Compound	Symmetry	Method	net magnetization [Bohr magnetons per atom]
Nb6FeIr	Pm-3	r²SCAN	0.00
Y6GeSe4	Cmcm	r2SCAN+rVV10	0.11